Within r²SCAN, Au3AgRb3 [Imm2] is found to have an energy width ΔE of the transparent range above the lowest plasmon resonance of 0.00 eV, a photon-energy span of the hyperbolic band of 0.28 eV, a chroma in the L*a*b* color space of 7, a lightness in CIE L*a*b* colour space of 64, a CIE a* of 3 and a b* value of -6.
Within r²SCAN, Bi2In2Ga3SnO11 [P3m1] is found to have an energy width ΔE of the transparent range above the lowest plasmon resonance of 0.12 eV, a photon-energy span of the hyperbolic band of 0.33 eV, a chroma in the L*a*b* color space of 9, a lightness in CIE L*a*b* colour space of 47, a CIE a* of -8 and a b* value of 4.